SnW2Se8 (P-3m1, trigonal) by LDA -> electronic DOS in a window of about ±0.4 eV centered on the Fermi energy 0.593 states/eV per atom
RuNiGeSi (P21, monoclinic) by MACE-MPA-0 (machine-learned potential) -> mean atomic volume 12.9 Å3/atom
NiPd2Fe (P4/mmm, tetragonal), (001) biaxial strain, ε_∥ = +2%, ε_⊥ = 0 by PBEsol+DMFT -> max. long-lived d moment (PM state) 2.938 μB, instantaneous d-shell moment (maximum over sites) 3.053 μB
MgCdZnSe3 (P63mc, hexagonal), at 1.5 gigapascals by PBEsol -> calculated E_g 1.08 eV
BaMgAg2Al (I-4m2, tetragonal), uniaxially strained by -0.5% along [110] by r2SCAN -> electronic DOS in a window of about ±0.2 eV centered on the Fermi energy 0.533 states/eV per atom, total energy per atom referenced to zero strain 0.044 meV per atom, stress along the uniaxial loading direction (positive for tension) -0.148 GPa
SrO4 (P2/m, monoclinic) by LDA (remark: doubtful: a missing or small moment may come from starting with too little spin, or none) -> electronic DOS in a window of about ±0.2 eV centered on the Fermi energy 1.165 states/eV per atom
Zr3Ru2Pt (P4/mmm), +2% biaxial strain in the (001) plane by r2SCAN -> cell length a 3.314 Å, cell length c 9.827 Å, theoretical density 10.32 g/cc, mean nearest-neighbour distance 2.849 Å, minimum first-shell distance around Pt 2.886 Å, longest Pt bond length in the first coordination shell 3.314 Å
Ca8Co (Fm-3m), +1.5% uniaxial strain along [110], other dimensions held by r2SCAN (remark: doubtful) -> electronic DOS in a window of about ±0.2 eV centered on the Fermi energy 0.756 states/eV per atom
CCl4 (C2/c, monoclinic) by B3LYP -> calculated smallest valence-to-conduction band gap at the same k-point 6.282 eV
Y4Hf2As5P (Cm, monoclinic), uniaxially strained by -1.2% along [010] by PBEsol -> electronic DOS in a window of about ±0.4 eV centered on the Fermi energy 0.283 states/eV per atom, total energy per atom referenced to zero strain 1.358 meV per atom, stress along the uniaxial loading direction (positive for tension) -1.634 GPa
CoAg4Cu3 (P3m1), +1.5% biaxial strain in the (10-10) plane by MACE-MPA-0 (machine-learned potential) -> mean atomic volume 15.4 Å3/atom
Mn2IrRh2PtAl2 (P-4m2, tetragonal), P-4m2 ordering, 67% unlike pairs by r2SCAN -> cell length a 4.278 Å, cell length c 6.048 Å, theoretical density 11.36 g/cc, mean nearest-neighbour distance 2.609 Å
CoCuO4 (I41md, tetragonal) by AM05 -> magnetization M 0.31 μ_B/atom
C9H11NO3 (P1), at 1 GPa by GW (G0W0@r2SCAN) -> calculated smallest valence-to-conduction band gap at the same k-point 5.835 eV
CaAsO3 (R-3, rhombohedral) by SevenNet-l3i5+D3(BJ) (machine-learned potential) -> lowest optical-branch frequency at the BZ center (negative for an imaginary mode) 57.45 cm^-1
Pb4GeSi7 (P3m1) by MACE-MPA-0 (machine-learned potential) (remark: doubtful: it relaxed to a cell whose proportions differ from the given one's by over 8%) -> mean atomic volume 26.7 Å3/atom